First-principles data

Q: What does r²SCAN give for CaBiSeS (R3m)?
A: The N(E) within ~0.2 eV of E_F is 0.578 states/eV per atom and the ⟨v_F⟩ is 3.957 10⁵ m/s.